compound  space group  system  theory  electron mobility at 300 K (mean over directions) [cm²/(V s)]  electron mobility at 300 K (in the strained plane, on average) [cm²/(V s)]  electron mobility at 300 K (normal to the strained plane) [cm²/(V s)]
MgZnO2  Cmmm  +0.5% biaxial strain in the (001) plane  PBEsol on HSE06 bands + SOC  268.6  260.5  284.7